formula & system & theory & Bader charge of the reacting Ti atom at the transition state [e] & Bader charge of the reacting Hf atom at the transition state [e] & Bader charge of the reacting C atom at the transition state [e] \\
\hline
clean TiN (100) facet & reaction HfCp2Me2 → Hf(C5H5)2Me* + Me* (HfCp2Me2 = bis(cyclopentadienyl)dimethylhafnium), lateral cell area: 1.16 nm² & r2SCAN+rVV10 & 1.78 & 1.91 & -0.53 \\